Crystal & Symmetry & Case & Theory & Mean atomic volume [Å^3/atom] \\
\hline
ordered Ti$_{0.25}$Zr$_{0.75}$O$_{2}$ & I4/mmm, #139 & - & DFT (PBE) & 10.7 \\
Sc2InN3 & P-3m1 & -1% uniaxial strain along [0001] & DFT-LDA & 11.2 \\
PbMoO3 & Pm-3m & at 20 GPa & WC & 11.7 \\
TiTaGeSi$_{3}$ & C2, #5 & biaxially strained by -2.4% in the (100) plane & DFT (PBE) & 14.3 \\